Simulation summary

compound, space group, system, theory, remark, result
PdFeSi2, No. 4, -, PBE, -, volume 12.6 Å³/atom
NiPdSi2(001) slab, No. 4, 13.9-Å-thick slab, PBEsol, -, surface energy 0.85 J/m2
GaInSbAs, No. 160, "Sn_In center, 1 of 7 replaced", r²SCAN, doubtful, density of states within about 0.4 eV of the Fermi level 0.154 states/eV per atom
GaAlI6O18, No. 143, -, r2SCAN+D3(BJ)-ATM, -, static dielectric constant 8.1